Calculated properties

monoclinic ZnHg4Se2Te3 in Cm, No. 8
functional: r²SCAN
atomic volume: 31 A^3/atom

tetragonal Ir3Ni4 intermetallic in I4/mmm, No. 139, neutral interstitial nitrogen, cell size N_atoms = 35
functional: HISS
DOS within ~0.4 eV of EF: 0.632 states/eV per atom

RbBaHgBi in F-43m, neutral Hg-on-Ba antisite, 32-atom cell, from the pure elements
functional: r2SCAN+D4
remark: doubtful: it includes the strain energy of another functional's geometry
ΔEf: 2.8 eV

GeSiO4 in Pc, (010) surface, 21.2 Å film
functional: LAK
remark: doubtful: it includes the strain energy of another functional's geometry
specific surface energy: 1.7 J/m^2